PBEsol gives carbon at an interstitial site (Cᵢ) in cubic BN (in the lowest-energy configuration along its migration path) (remark: not checked against measurements) a minimum eigenvalue of the elastic dipole tensor P(q = +2), electron chemical potential at the VBM (positive for a defect that expands the host) of 13.9 eV, a P_2 (principal elastic dipole components ordered P_1 ≤ P_2 ≤ P_3, positive = expansive), q = +2, E_F = E_VBM of 22.1 eV and a largest principal value of the elastic dipole tensor in charge state +2 with the Fermi level at the VBM (positive for lattice expansion) of 43.2 eV.

r2SCAN with HSE06 band edges gives carbon replacing oxygen (C_O) in tetragonal HfO₂ (dopant-favourable growth limit, (Δμ_C, Δμ_O) = (0, -4.55) eV with respect to the elements) (remark: an unsure finite-size correction; not checked against measurements) a ΔE_f(q = +6) with the Fermi energy at the VBM of -16.31 eV and a midgap formation energy of 2.79 eV.